Calculated properties

Task: estimate the transition-state theory on HSE06-D3(BJ)//r2SCAN+rVV10 result for the reaction MoCl5 → MoCl4* + Cl* at a full inhibitor layer of hexanethiol (bound by HexSH + OH* → C6H13S* + H2O; 4.5 per nm²) on amorphous Al2O3 with 7.2 OH per nm² (1.11 nm² cell, gas at 10 Pa) (remark: not checked against measurements; a higher saddle may lie on the way; a surface atom is drawn up, over an unknown barrier; an unconfirmed saddle; its electronic state is in doubt; one patch of a glass that a learned potential made; the slab has a lower form; with estimated vibrations).
Answer: log10 of the rate constant of the reaction from the adsorbed state in s⁻¹ (400 °C) -1.3

Q: What does HSE06 give for scandium and tantalum co-doped ZrO2, monoclinic P21/c polymorph, 3.12% and 3.12% of cation sites respectively (zero external stress, random alloy modelled by one Zr30ScTaO64 SQS) (remark: not checked against measurements)?
A: The calculated band gap (counting any defect levels) is 5.15 eV.

Task: estimate the PBEsol ΔSCF on r2SCAN geometries result for an O atom (bonded to 2 Zr at 2.11 to 2.25 Å and 2 Hf at 2.21 to 2.34 Å; 4.3 Å into the orthorhombic Hf0.5Zr0.5O2 from the electrode's outer plane that the polarization points away from) in a stack of W(001)/Hf0.5Zr0.5O2/W(001) heterostructure with Hf0.5Zr0.5O2 in the orthorhombic phase (remark: atoms' shifts narrowly missed their lab check; one small model of the interface; the oxide's binding energies are probably too high).
Answer: core-level O 1s binding energy (from the Fermi level, calibrated to one measured line) 531.22 eV

Q: What does ωB97M-V//ωB97X-D3(BJ) give for gaseous Rh(C5Me5)(C2H4) (name: (ethylene)(pentamethylcyclopentadienyl)rhodium)?
A: The change in the cation's energy on relaxing from the neutral's geometry is -0.41 eV and the change in the anion's energy on relaxing from the neutral's geometry is -0.36 eV.